Crystal & Space group & Method & Result \\
\hline
CdHg$_4$Se$_2$Te$_3$ & Imm2 & r²SCAN & lowest zone-center optical phonon frequency (negative if imaginary) 11.46 cm⁻¹ \\
Cl$_6$In$_2$NaY & R3 & r²SCAN & lowest zone-center optical phonon frequency (negative if imaginary) 27.96 cm⁻¹; ε$_∞$ (isotropic average) 3.345; orientationally averaged refractive index in the long-wavelength limit 1.829; refractive index difference n$_e$ − n$_o$ -0.015 \\